Calculations on Nb$_{2}$Ru$_{2}$CN (space group No. 6) with PBEsol yield a density of electronic states g(E) within roughly 0.2 eV on either side of the Fermi level of 0.683 states/eV per atom, an isotropic shear modulus μ (Hill approximation) of 89.45 GPa, an aggregate Young's modulus Y (VRH) of 238.1 GPa, a direction-averaged ω$_{p}$ of 3.318 eV, an orientationally averaged ρλ figure of merit of 13.44 10⁻¹⁶ Ω m² and a polycrystalline Poisson's ratio ν (Hill average) of 0.331.

Calculations on La$_{3}$CuAl$_{3}$Ge$_{2}$ (space group No. 189) with HSE06 yield a density of electronic states g(E) within roughly 0.2 eV on either side of the Fermi level of 0.416 states/eV per atom.

With mBEEF, we obtain for Nb$_{3}$Mo$_{3}$Al$_{2}$ (space group No. 155) a density of electronic states g(E) within roughly 0.2 eV on either side of the Fermi level of 0.900 states/eV per atom.

With HSE12s, we obtain for ScHfZr$_{2}$ (space group No. 65) a density of electronic states g(E) within roughly 0.2 eV on either side of the Fermi level of 1.158 states/eV per atom and a Fermi-surface average of v$_{F}$ of 3.420 10⁵ m/s.

Calculations on TiNbVW (space group No. 216) (under an applied pressure of 3 GPa) with OFR2 yield a density of electronic states g(E) within roughly 0.2 eV on either side of the Fermi level of 1.634 states/eV per atom and a Fermi-surface average of v$_{F}$ of 3.831 10⁵ m/s.

Calculations on HfZrGa (space group P63/mmc) with r²SCAN+rVV10 yield a density of electronic states g(E) within roughly 0.2 eV on either side of the Fermi level of 0.866 states/eV per atom.

Calculations on Nb$_{5}$Cr (space group No. 65) with MS-PBEl yield a density of electronic states g(E) within roughly 0.2 eV on either side of the Fermi level of 1.234 states/eV per atom.

In experiments on FeGe2 (I4/mcm) at ambient pressure, the ordered moment is 1 μB (for Fe, 4.2 K, approximate). Calculations on CuAl2-type FeGe$_{2}$ (under an applied pressure of 9 GPa) with rMGGAC yield a density of electronic states g(E) within roughly 0.2 eV on either side of the Fermi level of 0.336 states/eV per atom, a degree of spin polarisation around E$_{F}$ of -7.06 % and a maximum atom-resolved spin moment of 1.786 Bohr magnetons.

With r²SCAN+SOC, we obtain for Ta4W (space group R-3m) (-3% uniaxial strain along [11-20]) a density of electronic states g(E) within roughly 0.2 eV on either side of the Fermi level of 1.032 states/eV per atom and a σ$_{uniaxial}$ (tensile > 0) of -5.991 GPa.

Calculations on Cu2In (space group Cmcm) with HSE06 yield a density of electronic states g(E) within roughly 0.2 eV on either side of the Fermi level of 0.224 states/eV per atom.

Calculations on SrMgZrPt$_{2}$ (space group No. 119) (lattice parameters set to SrMgTiPt$_{2}$ values) with HSE06 yield a density of electronic states g(E) within roughly 0.2 eV on either side of the Fermi level of 0.629 states/eV per atom.

With TM, we obtain for ZrPdAg (space group P4/nmm) a density of electronic states g(E) within roughly 0.2 eV on either side of the Fermi level of 0.638 states/eV per atom.